First-principles data

crystal, symmetry, method, remark, mean altermagnetic splitting in HSE06 [eV]
ReTlCl6, C2/c, a test of r2SCAN+rVV10's magnetic order (no splitting calculated), -, 0.000
Cs2AgMnCl5, Pmn21, a study of an altermagnet's splitting in HSE06 (with r2SCAN's k-mesh correction), -, 0.053
NiDy2BaO5, Pnma, a test of r2SCAN+U's magnetic order (no splitting calculated), -, 0.000
CrCo2Br6, Pnnm, a study of an altermagnet's splitting in HSE06 (with r2SCAN+U+rVV10's k-mesh correction), from a coarse k-mesh, 0.130
VCl2, Fd-3m, a test of r2SCAN+U+rVV10's magnetic order (no splitting calculated), -, 0.000
TiOF, Pca21, a test of r2SCAN+U's magnetic order (no splitting calculated), -, 0.000
NiMgGeO4, Imma, a study of an altermagnet's splitting in HSE06 (with r2SCAN+U's k-mesh correction), from a coarse k-mesh, 0.061
Cr2TeO6, P21212, a study of an altermagnet's splitting in HSE06 (with r2SCAN+U's k-mesh correction), from a coarse k-mesh, 0.035
MnSiN2, Pna21, a study of an altermagnet's splitting in HSE06 (with r2SCAN's k-mesh correction), from a coarse k-mesh, 0.030
ZnCu2O3, I-4m2, a test of r2SCAN's magnetic order (no splitting calculated), -, 0.000
UFe2O6, P21/c, a study of an altermagnet's splitting in HSE06 (with r2SCAN's k-mesh correction), from a coarse k-mesh, 0.055
CrCsCl2F, Cc, a study of an altermagnet's splitting in HSE06 (with r2SCAN+U+rVV10's k-mesh correction), -, 0.045
CoF3, P42/mnm, a study of an altermagnet's splitting in HSE06 (with r2SCAN+U's k-mesh correction), -, 0.045
CrCl2, I41/amd, a test of r2SCAN+U's magnetic order (no splitting calculated), -, 0.000
MnAsO4·H2O, C2/c, a test of r2SCAN's magnetic order (no splitting calculated), -, 0.000
CrYS3, Pnma, a test of r2SCAN's magnetic order (no splitting calculated), -, 0.000
CrTlCl3, Cc, a study of an altermagnet's splitting in HSE06 (with r2SCAN+U+rVV10's k-mesh correction), from a coarse k-mesh, 0.087
MoBrF2, I41/amd, a study of an altermagnet's splitting in HSE06 (with r2SCAN+U's k-mesh correction), -, 0.080
ReLi2O3, R-3c, a study of an altermagnet's splitting in HSE06 (with r2SCAN's k-mesh correction), -, 0.050
GaFe2O4, Imma, a test of r2SCAN+U's magnetic order (no splitting calculated), -, 0.000
CoLi2F6, P42/mnm, a test of r2SCAN's magnetic order (no splitting calculated), -, 0.000
Cr2KH7, Amm2, a test of r2SCAN's magnetic order (no splitting calculated), -, 0.000
elpasolite-type N2H8NaFeF6, -, a test of r2SCAN's magnetic order (no splitting calculated), -, 0.000
Mn2OSe, I-42d, a study of an altermagnet's splitting in HSE06 (with r2SCAN+rVV10's k-mesh correction), -, 0.088